First-principles data

At the r2SCAN level, V_O–2F complex near the interface of a-SiO₂ on a-InGaZnO₄ (5.6 Å into the amorphous SiO2 from interface 1) (remark: one site in one model; not checked against measurements) shows a −ΔE for the capture of 2 free F atoms, with q = +1 before and after capture of 8.23 eV, a −ΔE for the capture of 2 free F atoms, with q = 0 before and after capture of 10.65 eV, a total energy gain from adding 2 free F atoms, with the Fermi level at the top of the valence band of amorphous InGaZnO₄ of 5.81 eV, an E_b relative to 2 free F atoms (positive if bound), E_F at midgap of a-InGaZnO₄ of 6.89 eV and a total detachment energy of 2 F to free atoms, Fermi level at the conduction band edge of amorphous InGaZnO₄ of 8.40 eV. According to HISS, V_O–2F complex near the interface of a-HfO₂ on a-InGa₃Zn₂O₈ (0.1 Å into the amorphous HfO2 from interface 2) (remark: one site in one model; includes a wider rearrangement of the stack; not checked against measurements) has a −ΔE for the capture of 2 free F atoms, with q = +1 before and after capture of 8.46 eV. According to r2SCAN, an O vacancy with added 2 F near the interface of amorphous Al2O3 on amorphous SiO2 (1.2 Å into the amorphous Al2O3 from interface 1) (remark: one site in one model; includes a wider rearrangement of the stack; not checked against measurements) has a −ΔE for the capture of 2 free F atoms, with q = 0 before and after capture of 13.70 eV and a total detachment energy of 2 F to free atoms, Fermi level at the conduction band edge of amorphous Al₂O₃ of 13.70 eV. At the HISS level, V_O–2F complex near the interface of a-HfO₂ on a-InGaZnO₄ (0.0 Å into the amorphous HfO2 from interface 1) (remark: one site in one model; includes a wider rearrangement of the stack; not checked against measurements) shows a −ΔE for the capture of 2 free F atoms, with q = +1 before and after capture of 8.16 eV and a −ΔE for the capture of 2 free F atoms, with q = 0 before and after capture of 9.72 eV. At the HISS level, V_O–2F complex near the interface of a-HfO₂ on a-In₂O₃ (5.4 Å into the amorphous HfO2 from interface 1) (remark: one site in one model; not checked against measurements) shows a −ΔE for the capture of 2 free F atoms, with q = 0 before and after capture of 11.94 eV. At the r2SCAN level, an O vacancy with added 2 F near the interface of Si4O5N2 on Si(001) (0.3 Å into the amorphous Si4O5N2 from interface 1) (remark: one site in one model; not checked against measurements) shows a −ΔE for the capture of 2 free F atoms, with q = 0 before and after capture of 10.20 eV, a binding energy (positive if bound) relative to 2 free F atoms (Fermi level at the VBM of Si) of 10.20 eV, a binding energy (positive if bound) relative to 2 free F atoms (Fermi level at mid-gap of Si) of 10.20 eV and a binding energy (positive if bound) relative to 2 free F atoms (Fermi level at the CBM of Si) of 10.20 eV. At the HSE06 level, V_O + 2F near the interface of a-Al₂O₃ on bixbyite In₂O₃(001) (5.2 Å into the amorphous Al2O3 from interface 1) (remark: one site in one model; a nearby site is lower; a lower state of another sort isn't counted; a lower structure may be missing; not checked against measurements) shows a binding energy (positive if bound) relative to 2 free F atoms (Fermi level at the VBM of bixbyite In2O3) of 5.25 eV and a binding energy (positive if bound) relative to 2 free F atoms (Fermi level at mid-gap of bixbyite In2O3) of 7.85 eV. According to HISS, V_O–2F complex near the interface of a-Al₂O₃ on a-InGaZnO₄ (2.5 Å into the amorphous InGaZnO4 from interface 2) (remark: one site in one model; not checked against measurements) has a −ΔE for the capture of 2 free F atoms, with q = 0 before and after capture of 8.89 eV and a total detachment energy of 2 F to free atoms, Fermi level at the conduction band edge of amorphous InGaZnO₄ of 8.89 eV. At the HSE06 level, V_O–2F complex near the interface of a-Al₂O₃ on a-InGaZn₄O₇ (6.4 Å into the amorphous InGaZn4O7 from interface 1) (remark: one site in one model; a lower structure may be missing; not checked against measurements) shows a total energy gain from adding 2 free F atoms, with the Fermi level at the top of the valence band of amorphous InGaZn₄O₇ of 4.81 eV and an E_b relative to 2 free F atoms (positive if bound), E_F at midgap of a-InGaZn₄O₇ of 7.29 eV. According to HSE06, a regular Si-Si bond with added 2 F near the interface of SiO2 on Si(001) (0.2 Å into the amorphous SiO2 from interface 2) (remark: one site in one model; not checked against measurements) has a −ΔE for the capture of 2 free F atoms, with q = 0 before and after capture of 8.83 eV, a binding energy (positive if bound) relative to 2 free F atoms (Fermi level at the VBM of Si) of 8.83 eV, a binding energy (positive if bound) relative to 2 free F atoms (Fermi level at mid-gap of Si) of 8.83 eV and a binding energy (positive if bound) relative to 2 free F atoms (Fermi level at the CBM of Si) of 8.83 eV. According to HISS, V_O–2F complex near the interface of a-HfO₂ on a-InGaZn₄O₇ (0.2 Å into the amorphous HfO2 from interface 1) (remark: one site in one model; not checked against measurements) has a −ΔE for the capture of 2 free F atoms, with q = 0 before and after capture of 11.89 eV. At the HISS level, an N vacancy with added 2 F near the interface of Al2O3 on GaN(0001) (1.5 Å into the GaN from interface 1, the Ga face, (0001), of GaN against Al2O3) (remark: one site in one model; not checked against measurements) shows a binding energy (positive if bound) relative to 2 free F atoms (Fermi level at the CBM of GaN) of 8.29 eV. At the r2SCAN level, oxygen vacancy with 2 incorporated fluorine atoms near the interface of monoclinic HfO₂(001) on amorphous SiO₂ (0.2 Å into the monoclinic HfO2 from interface 1) (remark: one site in one model; a lower electronic state wasn't relaxed; includes a wider rearrangement of the stack; not checked against measurements) shows a −ΔE for the capture of 2 free F atoms, with q = -2 before and after capture of 11.80 eV. At the r2SCAN level, V_O–2F complex near the interface of a-Al₂O₃ on a-In₃GaZn₂O₈ (0.4 Å into the amorphous In3GaZn2O8 from interface 1) (remark: one site in one model; a lower structure may be missing; not checked against measurements) shows a total energy gain from adding 2 free F atoms, with the Fermi level at the top of the valence band of amorphous In₃GaZn₂O₈ of 6.21 eV, an E_b relative to 2 free F atoms (positive if bound), E_F at midgap of a-In₃GaZn₂O₈ of 7.39 eV and a total detachment energy of 2 F to free atoms, Fermi level at the conduction band edge of amorphous In₃GaZn₂O₈ of 8.57 eV. According to r2SCAN, V_O–2F complex near the interface of a-HfO₂ on a-In₃GaZn₂O₈ (0.5 Å into the amorphous In3GaZn2O8 from interface 1) (remark: one site in one model; a lower structure may be missing; not checked against measurements) has a total energy gain from adding 2 free F atoms, with the Fermi level at the top of the valence band of amorphous In₃GaZn₂O₈ of 8.39 eV and an E_b relative to 2 free F atoms (positive if bound), E_F at midgap of a-In₃GaZn₂O₈ of 9.57 eV.